First-principles data

ZnSiF6·6H2O in R-3 by r2SCAN+rVV10 => energy above hull (E_hull) 0.0 meV/atom, cohesive energy 3.93 eV per atom, ρ 2.33 g/cm^3; vs experimental value: density = 2.104 g/cm³ (hexagonal)